{"compound": "Li6VBr7Cl", "space_group": "I4mm", "method": "DFT-LDA", "remark": "doubtful", "conduction-band effective mass [m_0]": 1.05}
{"compound": "WSeTe", "space_group": "Pnnm", "system": "sheet, 1 layer", "method": "rev-vdW-DF2", "remark": "doubtful", "conduction-band effective mass [m_0]": 0.35}
{"compound": "Hf2ZrSi3N8", "space_group": "P1", "method": "DFT (PBE)", "remark": "doubtful", "conduction-band effective mass [m_0]": 1.05}
{"compound": "4H-PbI₂", "method": "r2SCAN+D3(BJ)", "conduction-band effective mass [m_0]": 0.36}